First-principles data

r2SCAN+rVV10 gives a surface Zr atom (bonded to 6 O, and to Cl of the adsorbate; 1.3 Å below the adsorbate-free surface's top heavy atom; one of 4 alike) beside reacted PCl3 (split into Cl2P (on O and Zr) and Cl (on Zr)) on bare m-ZrO2(-111) surface (0.75 nm⁻² coverage) (remark: other products may be lower) a smallest bonded Zr–O distance of 2.05 Å, a longest Zr–O bond length of 2.21 Å and a r(Zr_surf–Cl_ads) of 2.65 Å.